Calculated properties

strontium palladium gold germanide (SrPdAu2Ge) (Imm2) by DFT-r2SCAN => reflectance (450 nm) 47 %, reflectance (550 nm) 57 %, reflectance (633 nm) 55 %, reflectance (650 nm) 54 %
CrMnIrGa (F-43m) by DFT-r2SCAN => reflectance (450 nm) 42 %, reflectance (550 nm) 50 %, reflectance (633 nm) 53 %, reflectance (650 nm) 52 %
Ni5PdS8 (F-43m) by DFT-r2SCAN => reflectance (450 nm) 44 %, reflectance (550 nm) 54 %, reflectance (633 nm) 62 %, reflectance (650 nm) 62 %
yttrium bismuth selenide (Y4BiSe2) (Cmcm) by r2SCAN+rVV10 => reflectance (450 nm) 29 %, reflectance (550 nm) 40 %, reflectance (633 nm) 44 %, reflectance (650 nm) 45 %
YTaN2 (P63/mmc) by DFT-r2SCAN => reflectance (450 nm) 52 %, reflectance (550 nm) 47 %, reflectance (633 nm) 48 %, reflectance (650 nm) 48 %
Sc5Ni4Pd (P4/mmm) by DFT-r2SCAN => reflectance (450 nm) 34 %, reflectance (550 nm) 32 %, reflectance (633 nm) 42 %, reflectance (650 nm) 45 %
AgGa5Sn (P4/mmm) by DFT-r2SCAN => reflectance (450 nm) 84 %, reflectance (550 nm) 84 %, reflectance (633 nm) 84 %, reflectance (650 nm) 85 %
Mg3Rh2AgIn3 (P-62m) by DFT-r2SCAN => reflectance (450 nm) 49 %, reflectance (550 nm) 46 %, reflectance (633 nm) 57 %, reflectance (650 nm) 58 %
Pd2AgBi intermetallic (Fm-3m) by DFT-r2SCAN => reflectance (450 nm) 51 %, reflectance (550 nm) 43 %, reflectance (633 nm) 38 %, reflectance (650 nm) 38 %
La2Mo2C3 (C2/m) by DFT-r2SCAN => reflectance (450 nm) 41 %, reflectance (550 nm) 45 %, reflectance (633 nm) 50 %, reflectance (650 nm) 51 %
praseodymium nickel antimonide (PrNi2Sb2) (P4/nmm) by DFT-r2SCAN => reflectance (450 nm) 46 %, reflectance (550 nm) 51 %, reflectance (633 nm) 53 %, reflectance (650 nm) 53 %
CaPd4GaSn2 intermetallic (R-3m) by DFT-r2SCAN => reflectance (450 nm) 43 %, reflectance (550 nm) 55 %, reflectance (633 nm) 62 %, reflectance (650 nm) 64 %
Ca2Ga intermetallic (Pnma) by DFT-r2SCAN => reflectance (450 nm) 60 %, reflectance (550 nm) 57 %, reflectance (633 nm) 54 %, reflectance (650 nm) 55 %
Sr2LaZn intermetallic (P4mm) by DFT-r2SCAN => reflectance (450 nm) 52 %, reflectance (550 nm) 59 %, reflectance (633 nm) 61 %, reflectance (650 nm) 62 %
τ7-Al3Fe2Si3 by DFT-r2SCAN => reflectance (450 nm) 50 %, reflectance (550 nm) 48 %, reflectance (633 nm) 47 %, reflectance (650 nm) 47 %
CoGaAl intermetallic (Pnma) by DFT-r2SCAN => reflectance (450 nm) 35 %, reflectance (550 nm) 39 %, reflectance (633 nm) 49 %, reflectance (650 nm) 50 %